Within r2SCAN + SOC, holes in Na3Ir(NO2)6 (space group R-3m) is found to have a thermopower S with 1e+18 carriers/cm³ at 600 K of 781 μV K⁻¹, a thermopower S with 1e+19 carriers/cm³ at 600 K of 582 μV K⁻¹, a thermopower S with 1e+20 carriers/cm³ at 600 K of 384 μV K⁻¹ and a thermopower S with 1e+21 carriers/cm³ at 600 K of 185 μV K⁻¹.
Holes in Ga2Te2Se (space group Cc, #9) was studied in r2SCAN + SOC, where its thermopower S with 1e+18 carriers/cm³ at 600 K equals 553 μV K⁻¹, its thermopower S with 1e+19 carriers/cm³ at 600 K equals 358 μV K⁻¹, its thermopower S with 1e+20 carriers/cm³ at 600 K equals 190 μV K⁻¹ and its thermopower S with 1e+21 carriers/cm³ at 600 K equals 74 μV K⁻¹.